DFT results

formula	system	theory	shortest O-Cu distance [Å]	Bader charge of the O solute [e]	expansion normal to the boundary, relative to the clean one [Å]
O at the Σ7(321)[-111] symmetric tilt GB in fcc Cu	solute in interstitial positions, 1.05 per nm² of boundary area	DFT (r2SCAN)	1.97	-1.10	0.07